GaSb (gallium antimonide) (F-43m, cubic), 1/2[1-10](111) slip, in the shuffle set, with 10×10²⁰ free electrons per cm³ by HSE06 on r²SCAN geometries (remark: not checked against measurements; the cell has little or no gap) -> γus (normal relaxation only) 768 mJ/m²
amorphous In2O3, In atom (bonded to 6 O; to 5 O without the defect; 3.42 Å from the defect) at interstitial H (charge -1; as H on metal; nearest metals In at 1.7 Å, In at 2.0 Å, In at 3.0 Å, In at 3.1 Å and In at 3.1 Å) by HSE06 on r²SCAN geometries (remark: such values missed their lab check, which had only other elements; a learned potential made the glass; usually not the lowest form at this charge; includes a lasting rearrangement of the glass) -> C_Q(¹¹⁵In) 225 MHz
polar orthorhombic (Pca21) ZrO2 with Bi on 12.5% of the cation sites and compensating vacancies on 3.12% of the O sites, stress-free, one quasi-random Zr28Bi4O62 cell, uniform polarization reversal with oxygen crossing the cation planes, through Pbcm by r²SCAN+rVV10 -> average volume per cation in the transition-state structure 34.05 Å3, calculated band gap (at the transition state) 2.71 eV
initially bare InP(110) surface at HF coverage of 6.1 nm⁻², 1.47 nm² cell by r²SCAN+rVV10 -> mean Bader charge per added hydrogen atom bonded to 1 P -0.44 e, r(H-P), average bond length for added H atoms bonded to 1 P 1.414 Å
one additional Li atom in a densified amorphous SiO2 network, Fermi level at mid-gap by r²SCAN+rVV10 on r²SCAN geometries (remark: not checked against measurements; the glass is a bond-switching model) -> energetically favored charge state 1 e
InGaZnO4 in the amorphous state, Zn atom (bonded to 4 O; 2.70 Å from the defect) at interstitial H (charge -1; as H on metal; nearest metals Zn at 1.6 Å, Ga at 1.9 Å, Zn at 2.7 Å, Zn at 3.0 Å and Zn at 3.6 Å) by r²SCAN (remark: not checked against measurements; a learned potential made the glass; usually not the lowest form at this charge; without the cell's charged background, about 0.2 eV higher per unit of positive charge; with the core hole its sign may differ) -> initial-state chemical shift of the Zn 1s binding energy from its mean in the defect-free film -0.05 eV, ΔEB(Zn 1s, initial state) with respect to the same site in the defect-free cell -0.09 eV
MgO (magnesium oxide) (Fm-3m, cubic), O_i center, in its lowest form at each charge by r²SCAN (remark: not checked against measurements) -> relaxation volume of the defect with charge 0 13.9 Å3, strain derivative of the formation energy in charge state 0 under tensile biaxial strain in the (001) plane -201 meV/%, minimum ∂E_form/∂ε over orientations, uniaxial tension along [110] with lateral relaxation, charge state 0 -132 meV/%, strain derivative of the defect formation energy for uniaxial stress along [110] (tensile strain positive), charge state 0, maximum over defect orientations -58 meV/%
HfF4 (amorphous), reaction HfI2* + F* + SiI4(g) → HfI3* + SiFI3(g) at a top Hf atom (originally bonded to 6 F), 1.39 nm² cell by HSE06-D3(BJ)//r²SCAN+rVV10 (remark: not checked against measurements; a state may be metastable; one site of one small amorphous model) -> reaction energy of the ligand's uptake 0.04 eV